Formula & Case & Functional & Remark & Quadrupole coupling C_Q of ¹⁷O [MHz] \\
\hline
amorphous 1:3:6 indium-gallium-zinc oxide & O atom (bonded to 1 In, 1 Ga and 2 Zn at 1.93 to 2.13 Å), quenched structure 3, no defects & HSE06 on r²SCAN geometries & such values missed their lab check; a learned potential made the glass & 2.59 \\